First-principles data

* SiMe3(NMe2) adsorbed on dried amorphous SiO2, with strained, exposed Si and 1.4 free OH per nm², 0.69 intact molecules per nm²: RPA+rSE@PBEsol//r²SCAN+rVV10 (remark: not checked against measurements; one small patch, and a learned potential made the glass; the surface is metastable, as it has a lower form) adsorption energy, defined as E(adsorbate/surface) − E(surface) − E(free adsorbate) -1.91 eV